First-principles data

With r2SCAN, we obtain for Ga_Si (site 1 of 3) in ZrTi₂Pt₃Si₃ (space group P3m1) (1 in every 12 substituted) a cell length a of 4.207 Å, a c-axis lattice parameter of 10.37 Å, an average distance from the impurity site to the 4 nearest atoms of 2.609 Å and a change in cell volume per atom of 0.498 %. Calculations on Hf4GeSi (space group I422) with r2SCAN yield a cell length a of 6.567 Å, a c-axis lattice parameter of 5.226 Å, a density of 12.01 g/cm³, a mean nearest-neighbour (NN) spacing of 2.740 Å and a shortest interatomic distance of 2.613 Å. With r2SCAN, we obtain for Ca_Nb in Nb₃Te₄ (space group P6₃/m) (1 in every 12 substituted) a cell length a of 10.99 Å, a c-axis lattice parameter of 3.743 Å, an average distance from the impurity site to the 8 nearest atoms of 3.131 Å and a change in cell volume per atom of 4.211 %. With r2SCAN, we obtain for Nb_Ti in Ti₂Ir₆B (space group Fm3̄m) (1 in every 8 substituted) a cell length a of 7.909 Å, an average distance from the impurity site to the 12 nearest atoms of 2.799 Å and a change in cell volume per atom of 0.420 %. Calculations on In_Mg in MgGa (space group Cmcm) (1 in every 12 substituted) with r2SCAN yield a cell length a of 4.053 Å, a b of 9.630 Å, a c-axis lattice parameter of 4.069 Å, an average distance from the impurity site to the 7 nearest atoms of 2.923 Å and a change in cell volume per atom of 0.970 %. With r2SCAN, we obtain for Pt_Ru (7-fold site) in Ru₃Co₄Ge₂Si₂ (space group P3m1) (1 in every 9 substituted) a cell length a of 3.954 Å, a c-axis lattice parameter of 10.61 Å, an average distance from the impurity site to the 7 nearest atoms of 2.503 Å and a change in cell volume per atom of 0.663 %. With r2SCAN, we obtain for Sn_As in Co₄AsSb₃ (space group Pmm2) (1 in every 4 substituted) a cell length a of 3.789 Å, a b of 5.140 Å, a c-axis lattice parameter of 6.558 Å, an average distance from the impurity site to the 6 nearest atoms of 2.606 Å and a change in cell volume per atom of 1.123 %. Calculations on Al₆N₅P (space group R3) with HSE06 yield a cell length a of 5.590 Å, a c-axis lattice parameter of 15.56 Å, a density of 3.111 g/cm³, a mean nearest-neighbour (NN) spacing of 1.934 Å and a mean nearest-neighbour (NN) distance of aluminum for a coordination number of 3 of 1.920 Å. With r2SCAN, we obtain for La₄N₂Se₃ (space group C2/c) a cell length a of 13.40 Å, a b of 10.38 Å and a c-axis lattice parameter of 6.623 Å. With r2SCAN, we obtain for ilmenite zinc metastannate a cell length a of 5.299 Å and a c-axis lattice parameter of 14.06 Å. Measurements on ZnSnO3 (R-3) find a = 5.284, c = 14.091 Å (ilmenite, powder X-ray diffraction). With HSE06, we obtain for Y3Sc2Al3O12 (space group Ia-3d) a cell length a of 12.32 Å. Experiment gives it a = 12.271 Å (garnet). Calculations on W substituting for Cr in CrPtPdNi (space group F222) (1 in 8) with PBEsol yield a cell length a of 5.343 Å, a b of 5.345 Å, a c-axis lattice parameter of 7.385 Å, an average distance from the impurity site to the 12 nearest atoms of 2.651 Å and a change in cell volume per atom of 0.835 %.